Computed values

Au substituting for In (Au_In) in bixbyite diindium trioxide in #206 (charge +1, spin 1/2, on the In site with 6 O at a mean 2.18 Å, about Ci symmetry, nucleus: In with 6 O at 2.13 to 2.23 Å, 3.87 Å from the atom with the most spin, mean of 2 alike) was studied in DD-PBE0 on HSE06 geometries (remark: this charge is never the stable one; the sign means little, as η is near 1), where its CQ(¹¹⁵In) equals -108 MHz.